Simulation summary

TM gives Mg$_{3}$WAu$_{12}$ (space group P4/mmm, No. 123) (remark: doubtful: it includes the strain energy of another functional's geometry) an E$_{form}$ of -0.06 eV atom⁻¹.
PBEsol gives Cd3Zn3S2Te4 (space group P3m1) an E$_{form}$ of -0.42 eV atom⁻¹.
PBEsol gives NaPrRuH$_{6}$ (space group F$\bar{4}$3m, No. 216) an E$_{form}$ of -0.49 eV atom⁻¹.
HSE06 predicts that Ga$_{2}$Si$_{2}$S$_{5}$O (space group Cm, No. 8) has an E$_{form}$ of -0.78 eV atom⁻¹.
optB88-vdW gives Ag$_{3}$In$_{5}$ (space group Pmmm, No. 47) (remark: doubtful: it includes the strain energy of another functional's geometry) an E$_{form}$ of 0.06 eV atom⁻¹.
PBEsol predicts that PdNi$_{2}$AsTe (space group P2$_{1}$/m, No. 11) has an E$_{form}$ of -0.32 eV atom⁻¹.
SevenNet-l3i5 (machine-learned potential) gives V3Mo5 (space group Im-3m) an E$_{form}$ of -0.08 eV atom⁻¹.
LAK gives LaIr$_{3}$Ni$_{2}$ (space group P6/mmm, No. 191) (remark: doubtful: it includes the strain energy of another functional's geometry) an E$_{form}$ of -0.47 eV atom⁻¹.
MS0 gives SrAg$_{2}$S$_{2}$ (space group P$\bar{3}$m1, No. 164) an E$_{form}$ of -0.93 eV atom⁻¹.
SevenNet-l3i5 (machine-learned potential) gives Mg3In2O6 (space group R3m) an E$_{form}$ of -2.10 eV atom⁻¹.
LDA predicts that Sb$_{4}$Te$_{2}$S (space group R$\bar{3}$m, No. 166) has an E$_{form}$ of -0.17 eV atom⁻¹.
r2SCAN gives Pb$_{4}$Hg$_{3}$S$_{6}$Se (space group R3m, No. 160) an E$_{form}$ of -0.33 eV atom⁻¹.